Crystal	Space group	Case	Theory	Remark	Result
tetragonal Ag₂BeSe₄Si	I4̄, No. 82	300 K	r2SCAN	-	upper cut-off frequency enclosing 50% of the integrated spectral thermal conductivity κ(ω) 35 cm-1; upper cut-off frequency enclosing 90% of the integrated spectral thermal conductivity κ(ω) 123 cm-1
cubic N₈SiTi₇	Fm3̄m, No. 225	-	r2SCAN	-	per-axis rms displacement of Ti atoms from equilibrium at 298 K 0.059 Å; per-axis rms displacement of Si atoms from equilibrium at 298 K 0.060 Å; per-axis rms displacement of N atoms from equilibrium at 298 K 0.059 Å
tetragonal AgAlHg₂Se₄	I4̄2m, No. 121	-	r2SCAN with spin–orbit coupling	The undoped crystal's own electrons and holes change the coefficient by 10 μV/K or more up to 10¹⁹ per cm³ at 600 K and up to 10²⁰ at 900 K, and the second set's often at heavier doping and lower temperature too. Those values, of which some even have their sign reversed, hang on the gap, and on giving electrons and holes the same relaxation time. r2SCAN usually makes a gap too narrow. HSE06 gives these bands a gap of 0.93 eV	thermoelectric power of the undoped crystal at 300 K -556 μV/K; thermoelectric power of the undoped crystal at 600 K -262 μV/K; thermoelectric power of the undoped crystal at 900 K -174 μV/K
orthorhombic As₄Ca₃Ga₂	Pnnm, No. 58	-	HSE06 with spin–orbit coupling	-	intrinsic carrier concentration at 600 K 6.3e+15 per cm³; intrinsic carrier concentration at 900 K 2.2e+17 per cm³
tetragonal AlGaMgO₄	P4₁22, No. 91	-	r2SCAN	signs depend on the cell's orientation	EO coefficient r41 0.00 pm/V
BeCdSn2As4	I-42m	holes	r2SCAN with spin–orbit coupling	The undoped crystal's own electrons and holes change the coefficient by 10 μV/K or more up to 10¹⁹ per cm³ at 600 K and up to 10²⁰ at 900 K, and the second set's often at heavier doping and lower temperature too. Those values, of which some even have their sign reversed, hang on the gap, and on giving electrons and holes the same relaxation time. r2SCAN usually makes a gap too narrow. HSE06 gives these bands a gap of 0.60 eV	thermoelectric power at 600 K and a carrier density of 1e+18 cm⁻³ -86 μV/K; thermoelectric power at 600 K and a carrier density of 1e+19 cm⁻³ 304 μV/K; thermoelectric power at 600 K and a carrier density of 1e+20 cm⁻³ 195 μV/K; thermoelectric power at 600 K and a carrier density of 1e+21 cm⁻³ 79 μV/K
tetragonal Mn₂O₃Pr₂Se₂	I4/mmm, No. 139	-	r2SCAN	-	mean vibrational wavenumber of the Pr sublattice 134 cm-1; mean vibrational wavenumber of the Mn sublattice 151 cm-1; mean vibrational wavenumber of the O sublattice 384 cm-1; mean vibrational wavenumber of the Se sublattice 124 cm-1
monoclinic BaS₆Sr₅	C2/m, No. 12	300 K	r2SCAN+rVV10	-	cubic anharmonic force as a percentage of the harmonic force at classical thermal displacements 18; percentage share of four-phonon interactions in the scattering of heat-conducting phonons 6
orthorhombic Ca₂Sb₂Zn	Cmc2₁, No. 36	n-type carriers	HSE06 with spin–orbit coupling	-	thermoelectric power at 300 K and a carrier density of 1e+18 cm⁻³ -380 μV/K; thermoelectric power at 300 K and a carrier density of 1e+19 cm⁻³ -192 μV/K; thermoelectric power at 300 K and a carrier density of 1e+20 cm⁻³ -57 μV/K
orthorhombic Pr₂S₅Th	Pnma, No. 62	-	r2SCAN	-	phonon cutoff frequency 342 cm-1; frequency of the highest longitudinal optical (LO) mode at the Γ point 342 cm-1; arithmetic mean of the phonon frequencies 180 cm-1; first-moment Debye temperature 346 K; widest gap in the phonon density of states 0 cm-1; zero-point energy 33.5 meV atom⁻¹
AgHg2BS4	Pmn21	-	r2SCAN	-	maximum longitudinal piezoelectric modulus e 0.64 C m⁻²; maximum d_33 over all directions 10.8 pC/N; maximum shear piezoelectric charge constant 19.4 pC/N; magnitude of d_h 1.7 pC/N; max. longitudinal piezo voltage constant g 65.5 mV m/N; square of the maximum thickness-mode electromechanical coupling factor 2.2 %
tetragonal BaFe₂O₆Sr₂	I4/mmm, No. 139	600 K	r2SCAN+U	-	median free path ℓ of the phonons that carry heat 8.2 nm; median heat-carrier speed 3.0 km s⁻¹; median relaxation time of heat-carrying phonons 2.5 ps